Calculations on an O atom (bonded to 1 In, 1 Ga and 1 Zn; 3.44 Å from the defect) at an O vacancy (charge 0; the missing O was bonded to 1 Ga and 2 Zn; nearest metals Zn at 1.8 Å, Zn at 2.4 Å, Ga at 3.5 Å, Zn at 3.6 Å and Zn at 3.6 Å) in InGaZnO4 (amorphous) with LAK on r²SCAN geometries (remark: such values missed their lab check; a learned potential made the glass; it may ionize in a larger cell; includes a lasting rearrangement of the glass) yield an electric quadrupole coupling constant C_Q of the O-17 nucleus of 4.85 MHz.